Calculated properties

r²SCAN ΔSCF on HSE06 geometries run on SiO2/Si(110) interface, Si atom (bonded to 1 O at 1.72 Å, 1 H at 1.73 Å and 3 Si at 2.32 to 2.36 Å; bonded to the added H; 1.2 Å into the Si from the interface) at interstitial H (charge -1; 2.6 Å into the Si from the interface) in a stack (remark: atoms' shifts narrowly missed their lab check; one small model of the interface; the frozen core made Si's shifts 12% too large in test molecules) finished: core-level Si 2p binding-energy shift (relative to the same atom without the defect) = -1.04 eV